Within PBEsol+D3(BJ), the (100) surface of tetragonal InGa$_2$Sb$_3$ (indium gallium antimonide) (I-4m2) (slab thickness = 8.8 Å) (remark: doubtful: it includes the strain energy of another functional's geometry) is found to have a surface energy of 0.74 J/m².
rhombohedral CdZn$_4$S$_5$ (cadmium zinc sulfide) (R3m) was studied in DFT (PBE), where its hole mass (harmonic mean over directions) equals 0.533 m_e.
Within DFT (PBE), the (100) surface of orthorhombic SnGeO$_4$ (Pmn2$_1$) (slab thickness = 7.7 Å) is found to have a surface energy of 1.63 J/m².
A sheet of tetragonal BiOBr (P4/nmm) (2 layers) was studied in r²SCAN+D3(BJ), where its electron affinity equals 4.77 eV.
The (11-20) surface of hexagonal PbHCl (P6$_3$/mmc) (slab thickness = 3.9 Å) was studied in DFT (PBEsol), where its surface energy equals 0.16 J/m².
Within DFT (PBEsol), a Pd-for-Cu substitution (next to 4 Cu and 8 Ni) in tetragonal intermetallic Ni$_4$MnCu$_3$ (I4/mmm) (dopant: Pd, 16.7%) is found to have a net spin moment of the cell of 10.84 μB and a largest spin moment on one atom of 3.412 μB.
As measured, undoped MgSiO3 (enstatite, Pbca) has a band gap of 8.8 eV (300 K, normal-incidence specular reflectance). Within HSE06@PBE, an Au-for-Mg substitution (site 2 of 2) in high-temperature clinoenstatite (magnesium metasilicate) (C2/c) (1 out of 8) is found to have a calculated widest gap near the Fermi level of 2.142 eV, a calculated gap between filled and empty levels of 2.095 eV, a net spin moment of the cell of 1 μB and a largest spin moment on one atom of 0.544 μB.
A nanosheet of In$_5$GaTe$_5$Se was studied in DFT (PBEsol), where its ionization potential equals 5.49 eV.